Simulation summary

ThNb2C3 (space group Immm) / PBEsol / magnetic moment per atom: 0.00 μB/atom
(104)-oriented LiLa2CuO2Se2 surface (space group No. 129) / r2SCAN / surface energy σ: 0.62 J/m^2